{"compound": "YAgZnP2", "space_group": "P3m1", "system": "gap: HSE06, wavelength: 589, thickness: 500", "method": "an independent-particle absorption spectrum (r2SCAN, shifted to HSE06's gap)", "calculated optical absorption edge minus bandgap [eV]": 0.42, "polarization-dependent absorption edge shift [eV]": 0.02, "optical absorption coefficient α at 589 nm [per μm]": 16.97, "photovoltaic efficiency limit for an absorber thickness of 500 nm [%]": 21.4, "real part of the complex refractive index at 589 nm": 4.96, "Δn at 589 nm": 0.272}
{"compound": "trigonal AgCdLaP₂", "space_group": "P3m1, #156", "system": "gap: HSE06, wavelength: 589, thickness: 500", "method": "an independent-particle absorption spectrum (r2SCAN, shifted to HSE06's gap)", "calculated optical absorption edge minus bandgap [eV]": 0.44, "polarization-dependent absorption edge shift [eV]": 0.19, "optical absorption coefficient α at 589 nm [per μm]": 18.21, "photovoltaic efficiency limit for an absorber thickness of 500 nm [%]": 20.5, "real part of the complex refractive index at 589 nm": 5.19, "Δn at 589 nm": 0.351}